Calculated properties

## Be₄I₅Br₃ (No. 1), at 0.5 GPa
r2SCAN+rVV10 results
remark: doubtful
electron effective mass: 0.84 m_e